Calculated properties

Compound; Symmetry; Case; Method; Remark; Result; measured
BiMgO3; R3; (2-1-13) surface; r2SCAN; may be polar; surface energy 0.66 J/m²; -
CuAlTe2 (copper aluminum ditelluride); I-42d; (110) surface; r2SCAN+rVV10; -; "electron affinity Eea calculated with a semilocal XC functional 3.30 eV; ionization potential (semilocal DFT) 4.99 eV"; -
Nb5Si2As; I4/mcm; (211) surface; r2SCAN+rVV10; -; surface energy 2.58 J/m²; -
ThPdSi; P63mc; -; PBEsol; -; incompressibility 133 GPa; -
Ag3GeO4; C2; (001) surface; r2SCAN; -; surface energy 0.32 J/m²; -
Pb4Hf3TeO13; R3m; -; HSE06; without LO-TO splitting; maximum zone-center phonon frequency (no LO-TO splitting) 819 cm⁻¹; -
HgGaSbTe; R3m; point defect K_i; a hydrogen-like model (on r2SCAN+rVV10's band mass); a hydrogen-like estimate; "donor ionisation energy (EC − ED) 0.00 eV; distance of the deepest charge transition level from the closer band edge 0.00 eV"; -
Fe(C2H2N9)2·4H2O; P21/c; -; r2SCAN+rVV10; -; formation enthalpy -0.22 eV/atom; -
1T-ZrS2; P-3m1; -; r2SCAN+D4; -; "density ρ 3.70 g/cm^3; energy relative to competing phases -57 meV/atom"; density 3.82 g/cm³ (pycnometry)
Hf7TiO16; P2; neutral Hf vacancy; r2SCAN; -; vacancy-induced change in total magnetic moment 0.00 μ_B; -
Ti15IrS32; R3m; (10-11) surface; r2SCAN; -; surface energy 0.44 J/m²; -
SrMg14FeSi8O32; P-1; -; r2SCAN+U; -; V/N 10.7 Å3/atom; -